Simulation summary

dried a-SiO2 with strained, exposed Si atoms and 1.4 free OH groups per nm², surface O atom (bonded to Si, and to Si of the adsorbate; 0.8 Å below the adsorbate-free surface's top heavy atom) beside reacted SiH2I2 (split into HI2Si (on O) and H (on Si)), adsorbed at a surface density of 0.69 × 10¹⁴ per cm² | r²SCAN on r²SCAN+rVV10 geometries (remark: one small patch, and a learned potential made the glass; the surface is metastable, as it has a lower form; other products may be lower) | ground-state partial charge on O from Bader analysis: -1.62 e | final-state partial charge on O from Bader analysis, including the charge of the core hole: -0.93 e